formula & symmetry & functional & result \\
\hline
SrCu2O4 & I41/a & r²SCAN & upper limit of the phonon spectrum 682 cm⁻¹; ω$_{LO}$,max at Γ 682 cm⁻¹; centroid of the phonon DOS 357 cm⁻¹; Debye temp. (from avg. phonon frequency) 684 K; widest phononic band gap 57 cm⁻¹; zero-point energy (ZPE) 66.3 meV atom⁻¹ \\
potassium triselenide & Cmc2$_{1}$ & r2SCAN+rVV10 & upper limit of the phonon spectrum 252 cm⁻¹; ω$_{LO}$,max at Γ 252 cm⁻¹; centroid of the phonon DOS 116 cm⁻¹; Debye temp. (from avg. phonon frequency) 222 K; widest phononic band gap 51 cm⁻¹; zero-point energy (ZPE) 21.6 meV atom⁻¹ \\
perovskite dysprosium chromite & - & r2SCAN+U & upper limit of the phonon spectrum 710 cm⁻¹; centroid of the phonon DOS 365 cm⁻¹; Debye temp. (from avg. phonon frequency) 700 K; widest phononic band gap 86 cm⁻¹; zero-point energy (ZPE) 67.8 meV atom⁻¹; c$_{v}$ at 298 K 0.360 J/(g K) \\
magnesium cadmium zinc oxide Mg$_{30}$CdZnO$_{32}$ & P4/mmm & r²SCAN & upper limit of the phonon spectrum 713 cm⁻¹; ω$_{LO}$,max at Γ 713 cm⁻¹; centroid of the phonon DOS 388 cm⁻¹; Debye temp. (from avg. phonon frequency) 745 K; widest phononic band gap 7 cm⁻¹; zero-point energy (ZPE) 72.2 meV atom⁻¹ \\